Simulation summary

the aqueous cleavage of the Ge-O bond of GeH2(GeH3)-OH (a cluster model of germanium) by acid hydrolysis with H3O⁺, 3 further explicit waters, etchant at 1 mol/L, associative path | ωB97M-V/SMD//B3LYP-D4 (remark: this method missed its lab check; no saddle was found, so a constrained structure stands in for it) | electronic energy of the first transition state relative to the separated reactants (Ge-O forms): -31.1 kJ/mol | electronic energy of the second transition state relative to the separated reactants (Ge-O breaks): -30.4 kJ/mol
aqueous cleavage of the Si-Sb bond of SiH2(OH)-SbH2 (a cluster model of antimony-doped silicon) by F⁻ with NH4⁺, explicit solvation by 3 extra waters, 1 molar etchant in preassociated form, associative channel | ωB97M-V/SMD//B3LYP-D4 (remark: this method missed its lab check; the vibrations don't confirm a saddle) | electronic energy of the first transition state relative to the separated reactants (Si-F forms): -19.5 kJ/mol
the aqueous cleavage of the Si-Ge bond of SiH2(GeH3)-GeH3 (a cluster model of SiGe) by HF, 1 further explicit water, etchant at 1 mol/L, associative path | ωB97M-V/SMD//B3LYP-D4 (remark: this method missed its lab check; no saddle was found, so a constrained structure stands in for it) | electronic energy of the first transition state relative to the separated reactants (Si-F forms and H transfer): 83.0 kJ/mol
Zn-O bond cleavage in Zn(OH)(H2O)2-OSn(OH)3 (a cluster model for In, Ga, Zn or Sn oxides such as IGZO or ITO) by aqueous H3PO4, with 3 extra explicit water molecules and 1 M etchant, route where the new group first attaches to the metal | ωB97M-V/SMD//B3LYP-D4 (remark: this method missed its lab check; a structure keeps a stray imaginary mode; includes the metal's uptake of water; the metal may hold too few waters; forms with a further bridge, which can be much lower, were left out) | electronic energy of the first transition state relative to the separated reactants (Zn-O forms): -204.7 kJ/mol
aqueous-phase rupture of the Zr–O linkage in Zr(OH)3-OZr(OH)3, a cluster mimicking ZrO2, by a pair of HF molecules, with 3 extra waters treated explicitly, 1 mol L⁻¹ preassembled etchant, metal first coordinates the incoming group | ωB97M-V/SMD//B3LYP-D4 (remark: this method missed its lab check; includes the metal's uptake of water; the metal may hold too few waters; forms with a further bridge, which can be much lower, were left out) | electronic energy of the first transition state relative to the separated reactants (Zr-F forms): -145.0 kJ/mol | electronic energy of the second intermediate relative to the separated reactants (with the bond whole and a new group other than water on the metal): -219.7 kJ/mol | electronic energy of the third transition state relative to the separated reactants (Zr-F forms): -197.3 kJ/mol | electronic energy of the third intermediate relative to the separated reactants (with the bond whole and a new group other than water on the metal): -268.5 kJ/mol
the aqueous cleavage of the Ge-Ge bond of Ge(GeH3)2F-GeH3 (a cluster model of germanium) by OH⁻, 3 further explicit waters, etchant at 1 mol/L, associative path | ωB97M-V/SMD//B3LYP-D4 (remark: this method missed its lab check; no saddle was found, so a constrained structure stands in for it) | electronic energy of the first transition state relative to the separated reactants (Ge-O forms): -31.0 kJ/mol | electronic energy of the second transition state relative to the separated reactants (Ge-Ge breaks): 6.6 kJ/mol